Calculated properties

Calculations on a neutral rubidium-site vacancy in cesium rubidium thallium iodide (CsRbTl₂I₄) (P2/m) (32 atoms per supercell) with r2SCAN meta-GGA yield a mean outward shift of the defect site's first shell of neighbours of 0.215 Å and a largest shift of a host atom of 0.285 Å.

With SevenNet-l3i5 (machine-learned potential), we obtain for a (101̄0)-oriented wurtzite CdO surface (thickness t = 12.6 Å) a surface energy of 0.7 J/m². As measured, CdO (Fm-3m) has a mean surface energy of 0.5 J/m² (rough surface enthalpy from heat of dissolution of powder, heat of solution calorimetry).